Simulation summary

Within GGA-PBE, Ga₃Al₂As₄Sb [Imm2] is found to have a formation energy from the elements of -0.3 eV/atom.
MoSSe [P-3m1] was studied in r2SCAN+rVV10 (remark: doubtful: it includes the strain energy of another functional's geometry), where its formation energy from the elements equals -0.9 eV/atom.